Computed values

Q: What does r2SCAN give for O4 Si1 Sn1 (R-3m) (pressure: 8 GPa)?
A: The electron effective mass is 0.61 m_0.

Task: estimate the vdW-DF-C09 result for S1 Se1 Zn2 (Cm).
Answer: calculated VBM–CBM gap 1.7 eV